r2SCAN gives a (100)-oriented AgIrTi4 surface (space group No. 123) (outermost layer half a plane of Ti2Ag, subsurface Ti2Ir) an outward displacement of the outermost Ti atoms relative to the slab centre of -0.09 Å and an outward displacement of the outermost Ag atoms relative to the slab centre of -0.03 Å.

r2SCAN+rVV10 gives a (100)-oriented AlGaBaSe4 surface (space group No. 125) (outermost layer 2 Se, subsurface BaGaAl) an outward displacement of the outermost Se atoms relative to the slab centre of 0.02 Å.

r2SCAN predicts that a (001)-oriented lanthanum oxybromide surface (space group No. 129) (outermost layer Br, subsurface La) has an outward displacement of the outermost Br atoms relative to the slab centre of 0.07 Å.

r2SCAN+U predicts that a (11-20)-oriented UNa2F6 surface (space group No. 147) (outermost layer half a plane of F, subsurface half a plane of F and F) has an outward displacement of the outermost F atoms relative to the slab centre of -0.09 Å.

r2SCAN gives a (101)-oriented Sc5S7 surface (space group No. 12) (outermost layer S, subsurface S, S and Sc) an outward displacement of the outermost S atoms relative to the slab centre of -0.21 Å.

r2SCAN gives a (11-20)-oriented BaGeSi3O9 surface (space group No. 188) (outermost layer half a plane of Si2O6, subsurface Si) an outward displacement of the outermost Si atoms relative to the slab centre of -0.63 Å.

r2SCAN+rVV10 predicts that a (10-10)-oriented γ-indium(III) selenide surface (space group No. 169) (outermost layer Se, subsurface half a plane of Se, 2 In, half a plane of Se and Se) has an outward displacement of the outermost Se atoms relative to the slab centre of -0.10 Å.

r2SCAN gives a (100)-oriented ordered Sr0.5Ca0.5O2 surface (space group No. 5) (outermost layer half a plane of O, subsurface O) an outward displacement of the outermost O atoms relative to the slab centre of -0.29 Å.

r2SCAN gives a (001)-oriented Bi2ErO4Cl surface (space group No. 123) (outermost layer half a plane of Cl, subsurface Bi) an outward displacement of the outermost Cl atoms relative to the slab centre of -0.34 Å.

r2SCAN gives the (011) surface of PbP7 (space group P21/c) (ending in P over Pb) an outward displacement of the outermost P atoms relative to the slab centre of -1.23 Å.

r2SCAN gives a (101)-oriented Ni4ZrSc5 surface (space group No. 123) (outermost layer Ni, subsurface Sc and Ni) an outward displacement of the outermost Ni atoms relative to the slab centre of -0.38 Å.

r2SCAN+U predicts that a (1-11)-oriented Ni9O10 surface (space group No. 2) (outermost layer O, subsurface Ni, O, Ni, O and Ni) has an outward displacement of the outermost O atoms relative to the slab centre of -0.13 Å.

r2SCAN predicts that a (101)-oriented SnCu3 surface (space group No. 139) (outermost layer half a plane of Cu, subsurface Cu and Sn) has an outward displacement of the outermost Cu atoms relative to the slab centre of -0.80 Å.

r2SCAN gives a (100)-oriented vanadium dihydride surface (space group No. 139) (outermost layer VH2, subsurface VH2) an outward displacement of the outermost V atoms relative to the slab centre of -0.15 Å and an outward displacement of the outermost H atoms relative to the slab centre of 0.06 Å.

r2SCAN gives a (101)-oriented NbNdNaKO5 surface (space group No. 129) (outermost layer Na, subsurface 2 O) an outward displacement of the outermost Na atoms relative to the slab centre of -0.19 Å.

r2SCAN predicts that a (10-1)-oriented UPb2CaO6 surface (space group No. 14) (outermost layer O, subsurface O) has an outward displacement of the outermost O atoms relative to the slab centre of -0.22 Å.

r2SCAN gives a (011)-oriented Rb3NpO4(OH)2·H2O surface (space group No. 14) (outermost layer RbO, subsurface half a plane of H and H) an outward displacement of the outermost O atoms relative to the slab centre of -0.04 Å and an outward displacement of the outermost Rb atoms relative to the slab centre of -0.12 Å.

r2SCAN gives the (001) surface of Pt3Ge (space group C2/m) (ending in half a plane of Pt over Ge) an outward displacement of the outermost Pt atoms relative to the slab centre of -0.38 Å.

r2SCAN gives a (111)-oriented antiferroelectric sodium cyanide surface (space group No. 59) (outermost layer C, subsurface Na) an outward displacement of the outermost C atoms relative to the slab centre of -0.13 Å.

r2SCAN predicts that a (001)-oriented Ba2CuP2O8 surface (space group No. 12) (outermost layer O, subsurface O and Ba) has an outward displacement of the outermost O atoms relative to the slab centre of -0.04 Å.

r2SCAN predicts that a (100)-oriented yttrium oxyfluoride surface (space group No. 14) (outermost layer F, subsurface Y) has an outward displacement of the outermost F atoms relative to the slab centre of -0.12 Å.

r2SCAN predicts that a (100)-oriented Sn2ZnPtBa surface (space group No. 129) (outermost layer Sn2ZnPtBa, subsurface Sn2ZnPtBa) has an outward displacement of the outermost Ba atoms relative to the slab centre of 0.02 Å, an outward displacement of the outermost Pt atoms relative to the slab centre of -0.18 Å, an outward displacement of the outermost Zn atoms relative to the slab centre of -0.03 Å and an outward displacement of the outermost Sn atoms relative to the slab centre of 0.07 Å.

r2SCAN predicts that a (110)-oriented A15 SnZr3 surface (outermost layer half a plane of Sn, subsurface Zr) has an outward displacement of the outermost Sn atoms relative to the slab centre of -0.19 Å.

r2SCAN gives a (102)-oriented dibarium trisilicate surface (space group No. 14) (outermost layer Ba, subsurface O and O) an outward displacement of the outermost Ba atoms relative to the slab centre of -0.45 Å.

r2SCAN gives a (0001)-oriented Pt2PdSc4 surface (space group No. 166) (outermost layer Sc, subsurface Pt) an outward displacement of the outermost Sc atoms relative to the slab centre of -0.07 Å.

r2SCAN predicts that a (110)-oriented AlCuGeS4 surface (space group No. 82) (outermost layer half a plane of GeS2, subsurface CuAlS2) has an outward displacement of the outermost Ge atoms relative to the slab centre of -0.79 Å.

r2SCAN+rVV10 predicts that a (102)-oriented In4As3Te surface (space group No. 121) (outermost layer In, subsurface In2As3Te) has an outward displacement of the outermost In atoms relative to the slab centre of -0.64 Å.

r2SCAN+rVV10 gives the (111) surface of CrPSe3S (space group C2/m) (ending in Se over CrS) an outward displacement of the outermost Se atoms relative to the slab centre of -0.08 Å.

r2SCAN gives a (100)-oriented InVTi2 surface (space group No. 123) (outermost layer half a plane of Ti, subsurface VIn) an outward displacement of the outermost Ti atoms relative to the slab centre of -0.23 Å.

r2SCAN gives a (100)-oriented InZrPt2 surface (space group No. 225) (outermost layer half a plane of Pt, subsurface ZrIn) an outward displacement of the outermost Pt atoms relative to the slab centre of -0.23 Å.

r2SCAN gives the (10-11) surface of hexagonal InGaO3 (space group P63/mmc) (ending in half a plane of In over 2 O) an outward displacement of the outermost In atoms relative to the slab centre of -0.46 Å.

r2SCAN+rVV10 gives the (100) surface of Ba2LaAlTe5 (space group Cmc21) (ending in Ba2LaAlTe5 over Ba2LaAlTe5) an outward displacement of the outermost La atoms relative to the slab centre of -0.19 Å, an outward displacement of the outermost Ba atoms relative to the slab centre of -0.22 Å and an outward displacement of the outermost Al atoms relative to the slab centre of -0.57 Å.